Simulation summary

SiH<sub>3</sub>CH<sub>3</sub>* → CH<sub>3</sub>* + SiH<sub>3</sub>* step on Si-terminated NbSi<sub>2</sub>(10-12) already holding 3.9 N(CH<sub>3</sub>)<sub>2</sub>* per nm², 1.53 nm² cell by rev-vdW-DF2 (remark: the surface itself rearranges; the layer rearranges into a higher form than its reference, and a lower one may exist) -> TS C···Si distance (bond cleavage) 2.24 Å, ν<sub>imag</sub> of the transition state (magnitude, slab frozen) 313 cm-1, net Bader charge of the adsorbate at the transition state -0.76 e, ZPE(TS) − ZPE(reactant state) -0.05 eV
the reaction SiCl2CH3* → CH3* + SiCl2* on Si/Ti-terminated C54-TiSi2(131) (axes a < b < c) by rev-vdW-DF2 -> TS C···Si distance (bond cleavage) 2.25 Å, ν<sub>imag</sub> of the transition state (magnitude, slab frozen) 242 cm-1, net Bader charge of the adsorbate at the transition state -0.82 e, ZPE(TS) − ZPE(reactant state) -0.03 eV